Calculated properties

According to r2SCAN+D3(BJ), ordered In0.625Ga0.375S (space group No. 156) has a ρ of 4.402 g cm⁻³, a mean nearest-neighbour (NN) spacing of 2.452 angstrom, an a of 3.754 angstrom, a cell length c of 32.14 angstrom and an average of the 3 shortest interatomic distances from the S site of 2.452 angstrom. According to EAM (force field), Ru (+1.6% biaxial strain in the (0001) plane, other dimensions held) (remark: without LO-TO splitting) has an ω_max(Γ) of 333 1/cm. According to PET-MAD-S 1.6 (machine-learned potential), NaBrF6 (space group No. 166) (remark: without LO-TO splitting) has an ω_max(Γ) of 571 1/cm. At the LDA level, hexagonal close-packed Al shows a DOS within ~0.2 eV of E_F of 0.398 states/eV per atom, an average Fermi velocity of 15.30 10⁵ m/s, a modulus of rigidity (Hill average) of 20.80 GPa, an aggregate Young's modulus Y (VRH) of 57.39 GPa, a total-energy difference E − E_Pm-3n of -43.69 meV/atom and a ν_VRH of 0.380. Experiment gives Al (Fm-3m) a Young's modulus of 70 GPa (bulk). Experiment gives Al (fcc, Fm-3m) a shear modulus of 26 GPa and a Poisson's ratio of 0.345. At the r2SCAN level, Au2GaGe2 (space group No. 36) (remark: without LO-TO splitting) shows an ω_max(Γ) of 214 1/cm. At the PBEsol level, Cu4P3Se4 (space group No. 2) shows a volume per atom of 19.4 A^3/atom. At the r2SCAN+rVV10 level, Mg2HfTiN4 (space group No. 2) (P-1 order) (remark: doubtful: it includes the strain energy of another functional's geometry) shows a total-energy difference E − E(ordered P2/m) of -3.917 meV/atom. At the r2SCAN+rVV10 level, Nb2WVSe8 (space group No. 65) shows a DOS within ~0.4 eV of E_F of 0.598 states/eV per atom, a spin polarisation of the electronic states near the Fermi level of 5.46 % and a largest single-site spin moment (m_max) of 1.912 μB. At the PBEsol level, SrMoF6 (space group No. 225) shows an a of 8.695 angstrom, a ρ of 3.006 g cm⁻³ and a mean nearest-neighbour (NN) spacing of 2.008 angstrom. At the PBEsol level, Mg5S2SeTe2 (space group No. 8) shows a volume per atom of 27.1 A^3/atom. According to HSE06, Ir3Co (space group No. 139) (+2% uniaxial strain along [001]) has a computed band gap E_g of 0.00 eV. At the SOGGA11 level, Ni3Ga (space group No. 139) (+0.75% uniaxial strain along [110]) shows a volume per atom of 12.4 A^3/atom.